| Crystal | Space group | Theory | Remark | Energy of formation [eV/atom] |
|---|---|---|---|---|
| Ba₃NF₃ | P2₁/m, #11 | hybrid DFT (HSE06) | - | -2.7 |
| Al₃NPAs | P3m1, #156 | hybrid DFT (HSE06) | - | -0.6 |
| Sc₂C | P6₃/mmc, #194 | MS-B86bl | - | -0.5 |
| Sc₂GaN₃ | Pmmn, #59 | DFT (LDA) | - | -1.7 |
| Y4Zr4Pb3Sb | I4mm | DFT (PBEsol) | - | -0.6 |
| Sc₂In₂YN₅ | R3m, #160 | hybrid DFT (HSE06) | doubtful: it includes the strain energy of another functional's geometry | -1.1 |
| BaMgTe₂ | Cmcm, #63 | SOGGA | - | -1.2 |
| CaAgO2 | C2/m | vdW-DF2 | doubtful: this method may have relaxed the cell to another structure than the given one | -2.0 |
| Al7P5As2 | R3m | hybrid DFT (HSE06) | doubtful: it includes the strain energy of another functional's geometry | -0.7 |
| TiPt₄Al₃ | P4/mmm, #123 | N12 | - | -0.9 |
| Ga7N2P4As | R3m | AM05 | doubtful: it includes the strain energy of another functional's geometry | -0.3 |
| RbFeF₆ | R3̄m, #166 | DFT (LDA) | doubtful: it includes the strain energy of another functional's geometry | -2.3 |
| MgScCu₂Ag₂ | Imm2, #44 | r2SCAN+D3(BJ)-ATM+SOC | - | -0.1 |
| RhAg2Ga | P4/mmm | PET-MAD-S 1.6 (machine-learned potential) | - | -0.1 |
| Fe₆SnPb₅ | Imm2, #44 | DFT (r2SCAN) | - | 0.3 |
| Ta2FeCoPt4 | Cmmm | PET-OMat-S (machine-learned potential) | - | -0.6 |
| Al₂CO | R3̄m, #166 | DFT (LDA) | - | -1.4 |
| MgLu₂HfO₆ | R3, #146 | MACE-MPA-0 (machine-learned potential) | - | -3.6 |
| RbLiCdSeS | C222₁, #20 | DFT (r2SCAN) | - | -1.2 |
| CdZn6Se7 | R3m | GAM | doubtful: it includes the strain energy of another functional's geometry | -0.5 |
| VPtTe₄ | P3̄m1, #164 | r2SCAN+rVV10 | - | -0.4 |
| ZrNbAl₆ | C2/m, #12 | TM | doubtful: it includes the strain energy of another functional's geometry | -0.5 |
| MgLu₃N | Pm3̄m, #221 | DFT (r2SCAN) | - | -0.8 |
| AuCuZnAl | F4̄3m, #216 | DFT (PBEsol) | - | -0.2 |
| Pd₆GeSi₂ | P6̄, #174 | hybrid DFT (HSE06) | doubtful: it includes the strain energy of another functional's geometry | -0.8 |
| TiAl₇ | P2/m, #10 | PET-OMAD-S (machine-learned potential) | - | -0.1 |
| BaAl₄GeSi₂ | P4/mmm, #123 | hybrid DFT (HSE06) | - | -0.1 |
| Ru₄NiPd₃P₄ | P4̄3m, #215 | DFT (r2SCAN) | - | -0.5 |
| BeCd4Se5 | I-4 | DFT (r2SCAN) | - | -0.8 |
| InGa₃AsSb₃ | P3m1, #156 | PET-MAD-S 1.6 (machine-learned potential) | - | -0.2 |
| YAu₃P | I4mm, #107 | DFT (PBEsol) | - | -0.5 |
| Al₃B₂P₄Sb | R3m, #160 | DFT (PBEsol) | - | -0.1 |